Computed values

Calculations on a neutral As atom on N's site in 2×2 Ga adatom structure of clean GaN(000-1) (A = 1.05 nm² per surface cell) with HSE06-D3(BJ)//r2SCAN+rVV10 (remark: r2SCAN+rVV10 missed its lab check) yield a segregation energy to an adatom-bearing site of the outermost atomic layer from the fifth (negative values favor segregation) of -2.47 eV, a ΔE_seg, 5th atomic layer → threefold outermost-layer site (< 0 if favourable) of -2.16 eV and a segregation energy from the fifth to the third atomic layer (negative if favorable) of -1.65 eV.